When Pt6NiIrSi8 (Cm) is calculated with revTPSS (remark: doubtful: it includes the strain energy of another functional's geometry), the mixing enthalpy with respect to Cm Pt3NiSi4 and Cm Pt3IrSi4 is 1.024 meV/atom.